Simulation summary

[LDA] trigonal Al₃NiPt in No. 156, (112̄0) surface plane, 8.3 Å film (remark: doubtful: it includes the strain energy of another functional's geometry): surface formation energy = 1.78 J/m^2
[LDA] Rb2PdTe2 in Immm, (100) surface, 7.9 Å film: surface formation energy = 0.65 J/m^2
[MACE-MPA-0 (machine-learned potential)] monoclinic ZrO₂, (010) surface plane, 7.9 Å film: surface formation energy = 2.15 J/m^2 [lab value: ZrO2 (monoclinic, P21/c): mean surface energy = 2.9 J/m² (surface enthalpy, hydrated surface, averaged over facets, calorimetry on nanoparticles)]
[PBE] θ-Al2Cu in I4/mcm, (101) surface, 5.7 Å film: surface formation energy = 1.10 J/m^2
[PET-OMAD-S (machine-learned potential)] monoclinic AgP₂ in No. 14, (001) surface plane, 7.1 Å film: surface formation energy = 1.08 J/m^2
[SevenNet-l3i5 (machine-learned potential)] hexagonal Lu in No. 194, (112̄0) surface plane, 5.3 Å film: surface formation energy = 0.75 J/m^2
[PBE] rutile VO2 in P42/mnm, (100) surface, 6.8 Å film (remark: doubtful: it includes the strain energy of another functional's geometry): surface formation energy = 0.67 J/m^2
[r2SCAN] tetragonal ZrHfC₂ in No. 123, (110) surface plane, 4.6 Å film (remark: doubtful: it includes the strain energy of another functional's geometry): surface formation energy = 1.83 J/m^2
[PBE] α-PbO2-type GeO2 in Pbcn, (001) surface, 9.7 Å film (remark: doubtful): surface formation energy = 0.97 J/m^2
[r2SCAN] monoclinic SnCuAg₂ in No. 6, (010) surface plane, 16.0 Å film (remark: doubtful: it includes the strain energy of another functional's geometry): surface formation energy = 0.68 J/m^2
[AM05] trigonal TiNbN₂ in No. 164, (101̄0) surface plane, 5.0 Å film (remark: doubtful: it includes the strain energy of another functional's geometry): surface formation energy = 2.07 J/m^2
[vdW-DF-cx] alpha-cristobalite SiO2 in P41212, (001) surface, 5.3 Å film (remark: doubtful: it includes the strain energy of another functional's geometry): surface formation energy = 2.07 J/m^2 [lab value: SiO2 (phase not stated): mean surface energy = 0.3 J/m²]
[PBE] rhombohedral TiHfC₂ in No. 166, (112̄0) surface plane, 6.4 Å film: surface formation energy = 3.33 J/m^2
[r2SCAN] orthorhombic AlInN₂ in No. 33, (010) surface plane, 16.6 Å film (remark: doubtful: it includes the strain energy of another functional's geometry): surface formation energy = 1.96 J/m^2
[PET-OMat-S (machine-learned potential)] tetragonal Ni₂SrGe₂ in No. 139, (101) surface plane, 11.5 Å film: surface formation energy = 0.92 J/m^2
[PET-OMAD-S (machine-learned potential)] rhombohedral K₂HCl in No. 166, (112̄0) surface plane, 4.3 Å film: surface formation energy = 0.22 J/m^2